| Formula | Symmetry | Case | Functional | Remark | Result |
|---|---|---|---|---|---|
| Zr2Ta2MoC5 | Imm2 | (010) surface, 6.8 Å film | HISS | doubtful: it includes the strain energy of another functional's geometry | γ_surf 1.6 J m⁻² |
| tetragonal V₄Al₅ | I4/mmm, No. 139 | - | DFT-HSE06 | - | density of states N(E) averaged over approximately E_F ± 0.2 eV 0.405 states/eV per atom |
| YCuAl | P-62m | neutral Cu vacancy (next to 3 Al and 6 Y), 27-atom cell, from the pure elements | vdW-DF2 | doubtful: it includes the strain energy of another functional's geometry | energy of formation 1.1 eV |
| rhombohedral NiGaSnSiO₆ | R3, No. 146 | - | PET-OMat-S (machine-learned potential) | doubtful: the cell and its end members may not have kept one structure | energy relative to the composition-weighted average of NiGaSi₂O₆ and NiGaSn₂O₆ in their R3 forms 46.02 meV/atom |